Simulation summary

Within transition-state theory on r2SCAN+rVV10, the reaction O-[C3H9Si]* + InMe3 → O-InMe2* + [C3H9Si]Me (InMe3 = trimethylindium) at a full inhibitor layer of (dimethylamino)trimethylsilane (bound by SiMe3(NMe2) + H* → SiC3H9* + C2H7N; 2.8 per nm²), less one molecule per cell, on a-SiO₂ (4.1 OH/nm²) (at a gas pressure of 10 Pa, in a 1.45 nm² simulation cell) (remark: not checked against measurements; one patch of a glass that a learned potential made; the slab has a lower form; with estimated vibrations) is found to have a log₁₀ of the net reaction rate per surface site (s⁻¹) at 150 °C, side reactions ignored of -19.3, a log₁₀ of the net reaction rate per surface site (s⁻¹) at 250 °C, side reactions ignored of -16.0 and a log₁₀ of the net reaction rate per surface site (s⁻¹) at 350 °C, side reactions ignored of -13.7.

The reaction [C5HF6O2]* + MoCl5 → Cl* + [C5HF6O2]MoCl4 at a full inhibitor layer of hexafluoroacetylacetone (enol) (bound by Hhfac + NH2* → C5HO2F6* + NH3; 1.7 per nm²) on a-Si₃N₄ slab terminated by NH₂ (4.3 nm⁻²) and NH (4.3 nm⁻²) (at a gas pressure of 10 Pa, in a 1.16 nm² simulation cell) was studied in transition-state theory on HSE06-D3(BJ)//r2SCAN+rVV10 (remark: not checked against measurements; a higher saddle may lie on the way; its edge-sharing tetrahedra may be unusually reactive; its electronic state is in doubt; one patch of a glass that a learned potential made; the slab has a lower form; with estimated vibrations), where its log₁₀ of the net reaction rate per surface site (s⁻¹) at 250 °C, side reactions ignored equals -20.0, its log₁₀ of the net reaction rate per surface site (s⁻¹) at 400 °C, side reactions ignored equals -15.9 and its log₁₀ of the net reaction rate per surface site (s⁻¹) at 550 °C, side reactions ignored equals -13.2.

The reaction Hf(NMe2)4 → HfC6H18N3* + C2H6N(H)* (in which the surface's O-H bond parts, with what it took from the surface in brackets; Hf(NMe2)4 = tetrakis(dimethylamido)hafnium) on (1̄11) facet of monoclinic HfO₂ bearing 2.3 terminal and 2.3 bridging hydroxyl (OH) groups per square nanometer (at a gas pressure of 10 Pa, in a 1.31 nm² simulation cell) was studied in transition-state theory on r2SCAN+rVV10 (remark: this method missed its lab check on sticking probabilities; with estimated vibrations), where its log₁₀ of the net reaction rate per surface site (s⁻¹) at 150 °C, side reactions ignored equals -0.8, its log₁₀ of the net reaction rate per surface site (s⁻¹) at 250 °C, side reactions ignored equals 1.8, its log₁₀ of the net reaction rate per surface site (s⁻¹) at 350 °C, side reactions ignored equals 3.4 and its log₁₀ of the net reaction rate per surface site (s⁻¹) at 450 °C, side reactions ignored equals 3.7.

Within transition-state theory on optB88-vdW//r2SCAN+rVV10, the reaction MoCl5 → MoCl4* + Cl* at a full inhibitor layer of butanal (bound by butanal → C4H7O* + ½ H2; 3.8 per nm²) on bare (0001) face of ruthenium (at a gas pressure of 10 Pa, in a 1.57 nm² simulation cell) (remark: not checked against measurements; a higher saddle may lie on the way; from a constrained structure, not a true saddle; the adsorbed precursor is ionized, so this holds only at about one per cell; the inhibitors move aside, over an unknown barrier; the product can fall back, so it assumes a further step that takes 1 s; the top may be a constrained point on the way into the layer; with estimated vibrations) is found to have a log₁₀ of the net reaction rate per surface site (s⁻¹) at 250 °C, side reactions ignored of 4.1, a log₁₀ of the net reaction rate per surface site (s⁻¹) at 400 °C, side reactions ignored of 0.6 and a log₁₀ of the net reaction rate per surface site (s⁻¹) at 550 °C, side reactions ignored of -2.0.

Within transition-state theory on r2SCAN+rVV10, the reaction HexSH → C6H13S* + H* (by S-H scission; HexSH = hexanethiol) on bare (110) face of molybdenum (at a gas pressure of 10 Pa, in a 1.12 nm² simulation cell) (remark: this method missed its lab check on sticking probabilities; an upper limit; no saddle was found) is found to have a log₁₀ of the net reaction rate per surface site (s⁻¹) at 150 °C, side reactions ignored of 4.4, a log₁₀ of the net reaction rate per surface site (s⁻¹) at 250 °C, side reactions ignored of 4.3, a log₁₀ of the net reaction rate per surface site (s⁻¹) at 350 °C, side reactions ignored of 4.3 and a log₁₀ of the net reaction rate per surface site (s⁻¹) at 450 °C, side reactions ignored of 4.3.

Within transition-state theory on r2SCAN+rVV10, the reaction MoCl5 → MoCl4* + Cl* at a full inhibitor layer of butylphosphonic acid (bound by BuPO3H2 → PC4H10O3* + ½ H2; 5.6 per nm²) on pristine TiN(100) (at a gas pressure of 10 Pa, in a 1.78 nm² simulation cell) (remark: not checked against measurements; a surface atom is drawn up, over an unknown barrier; from a constrained structure, not a true saddle; the adsorbed precursor is ionized, so this holds only at about one per cell; the final products' energy is unknown; with estimated vibrations) is found to have a log₁₀ of the net reaction rate per surface site (s⁻¹) at 250 °C, side reactions ignored of -44.0, a log₁₀ of the net reaction rate per surface site (s⁻¹) at 400 °C, side reactions ignored of -34.7 and a log₁₀ of the net reaction rate per surface site (s⁻¹) at 550 °C, side reactions ignored of -28.8.

The reaction MoCl5 → MoCl4* + Cl* at a full inhibitor layer of trimethoxy(propyl)silane (bound by Si(nPr)(OMe)3 → SiC5H13O2* + CH2O* + ½ H2; 2.0 per nm²) on bare (110) face of tungsten (at a gas pressure of 10 Pa, in a 1.48 nm² simulation cell) was studied in transition-state theory on r2SCAN+rVV10 (remark: not checked against measurements; an unconfirmed saddle; the product can fall back, so it assumes a further step that takes 1 s; the reference layer relaxed to a lower form; with estimated vibrations), where its log₁₀ of the net reaction rate per surface site (s⁻¹) at 250 °C, side reactions ignored equals -3.0, its log₁₀ of the net reaction rate per surface site (s⁻¹) at 400 °C, side reactions ignored equals -2.1 and its log₁₀ of the net reaction rate per surface site (s⁻¹) at 550 °C, side reactions ignored equals -1.7.

Within transition-state theory on rev-vdW-DF2//r2SCAN+rVV10, the reaction HfCp2Me2 → Hf(C5H5)Me2* + C5H5* (HfCp2Me2 = bis(cyclopentadienyl)dimethylhafnium) on bare (111) face of copper (at a gas pressure of 10 Pa, in a 0.88 nm² simulation cell) (remark: this method missed its lab check on sticking probabilities; crowded by its periodic images; the product can fall back, so it assumes a further step that takes 1 s; with estimated vibrations) is found to have a log₁₀ of the net reaction rate per surface site (s⁻¹) at 150 °C, side reactions ignored of -10.4, a log₁₀ of the net reaction rate per surface site (s⁻¹) at 250 °C, side reactions ignored of -10.5, a log₁₀ of the net reaction rate per surface site (s⁻¹) at 350 °C, side reactions ignored of -11.1 and a log₁₀ of the net reaction rate per surface site (s⁻¹) at 450 °C, side reactions ignored of -11.5.

Within transition-state theory on HSE06-D3(BJ)//r2SCAN+rVV10, the reaction Ru(tmm)(CO)3 → Ru(tmm)(CO)2* + CO (Ru(tmm)(CO)3 = tricarbonyl(trimethylenemethane)ruthenium) at a full inhibitor layer of acetylacetone (enol) (bound by Hacac + OH* → C5H7O2* + H2O; 2.8 per nm²), less one molecule per cell, on Cu native-oxide surrogate, Cu₂O(100) with 5.6 bridging OH per square nanometer (at a gas pressure of 10 Pa, in a 1.43 nm² simulation cell) (remark: not checked against measurements; from a constrained structure, not a true saddle; with estimated vibrations) is found to have a log₁₀ of the net reaction rate per surface site (s⁻¹) at 150 °C, side reactions ignored of -19.5, a log₁₀ of the net reaction rate per surface site (s⁻¹) at 250 °C, side reactions ignored of -16.0 and a log₁₀ of the net reaction rate per surface site (s⁻¹) at 350 °C, side reactions ignored of -13.6.

The reaction C2H5* + H2 → C2H6 + H* at a full inhibitor layer of iodoethane (bound by EtI + H* → C2H5* + HI; 4.5 per nm²) on amorphous Al2O3 with 7.2 OH per nm² (1.11 nm² cell, gas at 10 Pa) was studied in transition-state theory on ωB97M-V//r2SCAN+rVV10 (remark: r2SCAN+rVV10 missed its lab check on layers' densities and losses; one patch of a glass that a learned potential made; the slab has a lower form; with estimated vibrations), where its log₁₀ of the net reaction rate per surface site (s⁻¹) at 150 °C, side reactions ignored equals -44.0, its log₁₀ of the net reaction rate per surface site (s⁻¹) at 250 °C, side reactions ignored equals -35.3, its log₁₀ of the net reaction rate per surface site (s⁻¹) at 350 °C, side reactions ignored equals -29.3 and its log₁₀ of the net reaction rate per surface site (s⁻¹) at 450 °C, side reactions ignored equals -25.0.

Within transition-state theory on r2SCAN+rVV10, the reaction Ru(CO)3(dmbd·H)* + H2 → RuH(CO)3* + dmbd·H2 on amorphous Ta2O5 with 4.7 OH per nm², carrying the product of O-H* + Ru(dmbd)(CO)3 → O-Ru(CO)3(dmbd·H)* (1.27 nm² cell, gas at 10 Pa) (remark: not checked against measurements; a higher saddle may lie on the way; one patch of a glass that a learned potential made; the precursor's own reaction is doubtful; the slab has a lower form) is found to have a log₁₀ of the net reaction rate per surface site (s⁻¹) at 150 °C, side reactions ignored of -5.1, a log₁₀ of the net reaction rate per surface site (s⁻¹) at 250 °C, side reactions ignored of -3.6, a log₁₀ of the net reaction rate per surface site (s⁻¹) at 350 °C, side reactions ignored of -2.5 and a log₁₀ of the net reaction rate per surface site (s⁻¹) at 450 °C, side reactions ignored of -1.7.